the (0 0 1) orthorhombic YWN2 surface (Pnma, orthorhombic) (film thickness 15.6 Å) was studied in DFT-PBEsol, where its surface energy equals 2.43 J/m².
Within DFT-PBEsol, the (0 1 0) orthorhombic Mg2RhNiSb2 surface (Ibam, orthorhombic) (film thickness 18.6 Å) is found to have a surface energy of 0.69 J/m².
Within r2SCAN+SOC, the (11-20) surface of BaZnSn (P63/mmc) (4.6 Å film) (remark: doubtful: it includes the strain energy of another functional's geometry) is found to have a surface energy of 0.67 J/m².
Within EAM (force field), the (10-10) rhombohedral Pd2NiAu surface (R-3m, rhombohedral) (film thickness 4.8 Å) is found to have a surface energy of 1.47 J/m².
Within DFT (LDA), the (1 0 0) tetragonal LaRh2SbAs surface (P4/nmm, tetragonal) (film thickness 6.6 Å) (remark: doubtful: it includes the strain energy of another functional's geometry) is found to have a surface energy of 1.39 J/m².
Within DFT (r2SCAN), the (11-20) rhombohedral Rh3Co4 surface (R-3m, rhombohedral) (film thickness 3.9 Å) is found to have a surface energy of 2.37 J/m².
the (10-11) rhombohedral Pt3Zn2 surface (R-3m, rhombohedral) (film thickness 9.7 Å) was studied in BEEF-vdW (remark: doubtful: it includes the strain energy of another functional's geometry), where its surface energy equals 1.51 J/m².
the (0001) rhombohedral Nb2Co3Zn2 surface (R-3m, rhombohedral) (film thickness 6.3 Å) was studied in BLYP (remark: doubtful: it includes the strain energy of another functional's geometry), where its surface energy equals 0.88 J/m².
Within DFT (r2SCAN), the (1 0 0) tetragonal CaRh2GaSi surface (I4mm, tetragonal) (film thickness 8.2 Å) is found to have a surface energy of 1.70 J/m².
The (100) surface of Zr2FeSi2 (P4/mbm) (6.1 Å film) was studied in r2SCAN+rVV10, where its surface energy equals 2.44 J/m².
Within PET-OMAD-S (machine-learned potential), the (10-10) rhombohedral Ba2MgAu6Si surface (R-3m, rhombohedral) (film thickness 7.8 Å) is found to have a surface energy of 0.68 J/m².
the (1 0 0) tetragonal Ta2Nb surface (I4/mmm, tetragonal) (film thickness 9.8 Å) was studied in vdW-DF-cx (remark: doubtful: it includes the strain energy of another functional's geometry), where its surface energy equals 2.94 J/m².
the (0 0 1) tetragonal GaO surface (P41212, tetragonal) (film thickness 9.0 Å) was studied in DFT (r2SCAN), where its surface energy equals 1.77 J/m².
the (1 0 0) tetragonal V8Cr surface (I4/mmm, tetragonal) (film thickness 8.8 Å) was studied in HSE03 (remark: doubtful: it includes the strain energy of another functional's geometry), where its surface energy equals 2.52 J/m².
Within r2SCAN+rVV10, the (0 1 0) orthorhombic PdNiTe surface (Pnma, orthorhombic) (film thickness 5.6 Å) is found to have a surface energy of 1.17 J/m².
Within DFT-PBEsol, the (1 0 0) tetragonal RbCuFCl2 surface (I4/mcm, tetragonal) (film thickness 10.9 Å) is found to have a surface energy of 0.20 J/m².
Within DFT (r2SCAN), the (1 1 1) cubic K2Po surface (Fm-3m, cubic) (film thickness 14.3 Å) is found to have a surface energy of 0.15 J/m².
Within WC, the (1 0 1) tetragonal WPd5Cu4 surface (P4/mmm, tetragonal) (film thickness 11.0 Å) (remark: doubtful: it includes the strain energy of another functional's geometry) is found to have a surface energy of 2.26 J/m².
the (10-11) rhombohedral Ru4Ir surface (R-3m, rhombohedral) (film thickness 4.6 Å) was studied in DFT (LDA) (remark: doubtful: it includes the strain energy of another functional's geometry), where its surface energy equals 3.54 J/m².
the (10-11) AlB2-type TaB2 surface (P6/mmm, hexagonal) (film thickness 16.6 Å) was studied in DFT-PBEsol, where its surface energy equals 1.86 J/m².
Within SCAN+rVV10, the (11-20) trigonal CsCdTlCl6 surface (P312, trigonal) (film thickness 13.6 Å) (remark: doubtful: it includes the strain energy of another functional's geometry) is found to have a surface energy of 0.21 J/m².
the (10-11) trigonal YCr2O6 surface (P-31m, trigonal) (film thickness 12.7 Å) was studied in DFT (r2SCAN) (remark: doubtful), where its surface energy equals 0.54 J/m².
The (001) surface of ThTlTe2Br (P21/m) (9.1 Å film) was studied in DFT (r2SCAN), where its surface energy equals 0.11 J/m².
the (1 1 1) cubic Pd6BBi2 surface (Fm-3m, cubic) (film thickness 9.6 Å) was studied in DFT-PBEsol, where its surface energy equals 0.92 J/m².
Within optPBE-vdW, the (1 1 0) tetragonal FePd4 surface (I4/m, tetragonal) (film thickness 4.3 Å) (remark: doubtful: it includes the strain energy of another functional's geometry) is found to have a surface energy of 1.83 J/m².
the (0001) hexagonal MgAg3 surface (P63/mmc, hexagonal) (film thickness 4.7 Å) was studied in PET-OMat-S (machine-learned potential), where its surface energy equals 0.75 J/m².
the (1 0 0) tetragonal YZrGe surface (P4/nmm, tetragonal) (film thickness 12.4 Å) was studied in DFT (r2SCAN), where its surface energy equals 1.58 J/m².
the (1 1 0) tetragonal Rh5Pd surface (P4/mmm, tetragonal) (film thickness 7.6 Å) was studied in DFT (r2SCAN), where its surface energy equals 2.50 J/m².
Within DFT-PBEsol, the (11-20) hexagonal YZrB4 surface (P6/mmm, hexagonal) (film thickness 8.0 Å) is found to have a surface energy of 3.10 J/m².
the (1 0 0) tetragonal V4Rh5 surface (I4/mmm, tetragonal) (film thickness 8.0 Å) was studied in DFT (r2SCAN), where its surface energy equals 2.65 J/m².
the (1 1 0) orthorhombic Zr2Ni2In surface (Cmmm, orthorhombic) (film thickness 11.3 Å) was studied in DFT-PBEsol, where its surface energy equals 2.09 J/m².
the (1 1 0) tetragonal ordered Mg0.5Zn0.5Pd surface (P4/mmm, tetragonal) (film thickness 4.2 Å) was studied in DFT (r2SCAN), where its surface energy equals 1.34 J/m².